First-principles data

compound  symmetry  case  method  remark  result
Hf1 O4 Zr1  Pc, #7  substitutional W on the Hf site neighboring substitutional Al on the Hf site, polar orthorhombic phase, Hf and Zr in alternate (001) planes, charge 0, spin 1/2, about C1 symmetry, nucleus: Hf with 7 O at 2.03 to 2.26 Å, 3.79 Å from the atom with the most spin  HSE06  -  atomic spin population (Voronoi partitioning) 0.003 electrons; d-orbital spin population in the atom's PAW sphere 0.002 electrons
Si1 Ti1  Pnma, #62  Ca diffusion via vacancies, on Si's site, paired with a vacancy of Si, axes b < c < a  r²SCAN  this method missed its lab check  activation energy for diffusion with a frozen-in vacancy concentration 1.11 eV
CH3CHC adsorbed on Ir(100)  -  -  RPBE//rev-vdW-DF2  the same calculation in rev-vdW-DF2 missed its lab check  formation energy relative to CH4(g) and H2(g) 2.77 eV
amorphous In-Ga-Zn oxide (In:Ga:Zn = 1:3:6)  -  Ga atom (neighbours O at 1.80, 1.80 and 1.83 Å; H at 1.69 Å; nearest metal Ga at 3.04 Å; 1.69 Å from the defect) at an O vacancy holding two H (charge +2; as one H on metal and a hydroxyl; the missing O was bonded to 2 Ga and 1 Zn; nearest metals Ga at 1.8 Å, Ga at 1.9 Å, Zn at 2.6 Å, Zn at 3.2 Å and Ga at 3.4 Å)  r²SCAN  such values missed their lab check; a learned potential made the glass  ⁷¹Ga quadrupole coupling C_Q (eQV_zz/h) 16.8 MHz; ηQ 0.32
a-Al2O3 with F coverage of 7.2 nm⁻²  -  surface Al atom (bonded to F and 3 O, and to O of the adsorbate; 1.5 Å below the adsorbate-free surface's top heavy atom) beside intact adsorbed AlMe2(OiPr), coverage 0.90 per nm²  PBEsol ΔSCF on r2SCAN+rVV10 geometries  its lab check passed, but had no case like this; one small patch, and a learned potential made the glass; the surface is metastable, as it has a lower form; its calibration, in a metal, may not carry over; a bond of the surface opens  binding energy Eb of the aluminum 2p3/2 level with respect to the vacuum level of the surface without adsorbates (calibrated to one measured line) 81.27 eV
the reaction BHOC(CF3)(CHC(CF3)(O))* → BOC(CF3)(CHC(CF3)(O))* + H* on Rh(100)  -  -  harmonic transition-state theory on optB88-vdW//rev-vdW-DF2  the same calculation in rev-vdW-DF2 missed its lab check on barriers  log10 of the forward rate coefficient in s⁻¹ at 200 °C 10.6; log10 of the forward rate coefficient in s⁻¹ at 300 °C 11.1; log10 of the forward rate coefficient in s⁻¹ at 400 °C 11.4; 300 °C reverse rate constant per site at unit coverages, log10(k/s⁻¹) 4.1
single yttrium adatom on the clean tantalum-terminated (0001) surface of θ-TaN  -  -  transition-state theory on RPBE with rev-vdW-DF2's prefactor  the same calculation in r2SCAN+rVV10 missed its lab check on barriers; only a scale, as the barrier is under 3 kT  hopping rate per path in the easiest direction at 250 °C 1.6e+11 s⁻¹; hopping rate per path in the easiest direction at 400 °C 2.7e+11 s⁻¹
aqueous [Mg(C6H4O2)(OH)(H2O)2]⁻  -  trigonal bipyramidal, singlet, ligand bound by 2 phenolic O; ligand, in any protonation state: catecholate  ωB97M-V/SMD//B3LYP-D4 with no outer waters  -  HOMO level -6.885 eV; LUMO energy (may be a diffuse state) 0.698 eV; continuum solvation energy -383.0 kJ/mol; μ about the COM 11.33 D
amorphous In-Ga-Zn oxide (In:Ga:Zn = 1:1:2)  -  In atom (bonded to 6 O; 3.82 Å from the defect) at an O vacancy (charge +2; the missing O was bonded to 1 In and 2 Ga; nearest metals Ga at 1.8 Å, In at 2.4 Å, Ga at 2.7 Å, Ga at 3.2 Å and In at 3.6 Å)  r²SCAN  such values missed their lab check, which had only other elements; a learned potential made the glass  ¹¹⁵In quadrupolar coupling constant C_Q 116 MHz; ηQ 0.79
Si  -  interstitial C atom neighboring Al on a lattice site, net spin 0 μB at charge +1 and 1 μB at charge 0, in a metastable form at charge 0  r²SCAN  it has rearranged away from the named sites; the same atoms are lower as another defect  offset ΔQ of the potential energy curve minima for charge states +1 and 0 0.73 amu^½ Å; maximum atomic displacement between charge states +1 and 0 0.05 Å
the reactant complex of the gas-phase ligand exchange NbHCl4 + AlH3 → NbH2Cl3 + AlH2Cl  -  singlet  PW6B95-D3(BJ)//ωB97X-D3(BJ)  not checked against measurements  H(298 K) − ΣH(free reactants, 298 K) -112.6 kJ/mol
a free-standing (100) film of 6 cation layers cut from polar orthorhombic (Pca21) ZrO2  -  polar axis c, 1×2 cell, bare, doped with 1 Nb for Zr and 1 N for O per 51 Å² cell, dopants in the outermost cation layer  PBEsol on r2SCAN+rVV10 geometries  the same calculation in r2SCAN+rVV10 missed its lab check; the doped film is only metastable with the dopants in the middle  Nb segregation energy relative to the central layer of the film, negative for favorable segregation -0.668 eV per Nb
bare Si0.5Ge0.5(001)-2×1  -  band of the rock of GeH3 bonded to Si (mixed with the motion of the slab's own bonds; 2 modes per cell) at the reacting site after the step GeH4(g) → GeH3* + H* (at the two atoms of one dimer (bare Si and bare Si)), 2.5 nm² cell  r2SCAN+rVV10  not checked against measurements; the product may have lower forms  infrared band strength per cell for out-of-plane polarisation 1.2 km/mol
amorphous-phase Ga2O3  -  O atom (bonded to 3 Ga; 3.25 Å from the defect) at interstitial H (charge +1; as a hydroxyl; nearest metals Ga at 2.3 Å, Ga at 2.4 Å, Ga at 2.4 Å, Ga at 2.5 Å and Ga at 2.9 Å)  r²SCAN  such values missed their lab check; a learned potential made the glass  ¹⁷O C_Q 4.73 MHz; ηQ 0.23
O vacancy with extra NH, near the a-Al2O3/a-InGaZnO4 interface  -  0.7 Å into the amorphous InGaZnO4 from interface 2  HISS  one site in one model; a metastable level in HSE06; the passivant doesn't stay bonded at the defect; includes a wider rearrangement of the stack; an unsure charge correction; the same calculation in HSE06 missed its lab check  (+6/+4) charge transition level above the a-InGaZnO4 VBM 1.83 eV
Al1 Sb1  -  substitutional Zr on the Al site, charge +1, no free-carrier scattering  PBEsol (partly with r2SCAN force constants) + T-matrix and Boltzmann transport  the same calculation in r2SCAN missed its lab check on dopants that give free carriers; the defect's scattering is probably a little low  κ_lat(300 K) at a defect concentration of 1×10¹⁷ cm⁻³ 40.5 W/(m K); phonon heat conductivity for 1 × 10¹⁸ defects per cubic centimetre at 300 K 38.8 W/(m K); lattice thermal conductivity (LTC) with 1 × 10^19 defects/cm^3 at T = 300 K 30.6 W/(m K); kph (300 K, defect conc. 1e20 cm⁻³) 16.0 W/(m K); κ_lat(300 K) at a defect concentration of 1×10²¹ cm⁻³ 5.66 W/(m K)